DFT results

According to PBE, ordered Hf0.25Ti0.75O2 [C2/m] (+0.8% strain applied along the [001] axis) has a lattice parameter a of 9.334 Å, a b of 6.074 Å, a c of 4.745 Å, a mass per unit volume of 5.557 g cm⁻³, a ⟨dNN⟩ of 1.974 Å and a shortest center-to-vertex distance in the Ti coordination polyhedron of 1.951 Å.
According to PBE, B2 ruthenium aluminide [Pm-3m] (-1.6% strain applied along the [001] axis) has a N(E) within ~0.2 eV of EF of 0.797 states/eV per atom, an avg. Fermi velocity vF of 5.535 10⁵ m/s, an elastic strain energy of 2.526 meV/atom and an axial stress under uniaxial loading (tensile positive) of -3.792 GPa.
According to r²SCAN, Zn7S4Se3 [R3m] (R3m order with 14% unlike pairs) has a mass per unit volume of 4.675 g cm⁻³, a ⟨dNN⟩ of 2.366 Å, a lattice parameter a of 3.893 Å and a c of 66.79 Å.
At the SevenNet-l3i5 (machine-learned potential) level, Ti4Cr2AlSn intermetallic [R-3m] shows a Hill shear modulus of 23.04 GPa, a polycrystalline Young's modulus (Hill) of 65.85 GPa, a second-order elastic constant C11 of 181.2 GPa, a second-order elastic constant C12 of 133.7 GPa, a second-order elastic constant C13 of 138.6 GPa and a second-order elastic constant C33 of 212.9 GPa.